[r2SCAN] GaPV₂O₈ (C2/m): average nearest-neighbor distance at the 6-coordinate P site = 1.717 Å